With r²SCAN, we obtain for HfZr2N4 (space group #63) a bulk modulus of 238 GPa.

Calculations on TlYP2Se6 (space group #4) with r²SCAN+rVV10 yield a net magnetic moment of 0.0 μB per atom.

Calculations on AgZn2InSe4 (space group #121) (temperature: 900, bands: hse06, doping: 19) with Boltzmann transport at a constant relaxation time (r²SCAN's bands fitted to HSE06's, with spin-orbit coupling) yield a Seebeck coefficient with 10¹⁹ holes per cm³ at 900 K from the bands alone of 496 μV/K, a conductivity mass with 10¹⁹ holes per cm³ at 900 K of 0.94 mₑ, a complexity factor with 10¹⁹ holes per cm³ at 900 K of 2.2, a peak power factor with holes at 900 K for 10 fs of 56.1 μW/(cm K²), a peak power factor with holes at 900 K for 10 fs along the best axis of 58.9 μW/(cm K²) and a ratio of the best axis's peak power factor with holes at 900 K to the worst axis's at that doping of 1.2.

With r²SCAN, we obtain for TaAlB (space group #63) a density of 9.73 g/cm³, an energy above competing phases of 58 meV/atom, a cohesive energy of 6.46 eV/atom and a states at Fermi level of 0.32 per eV per atom.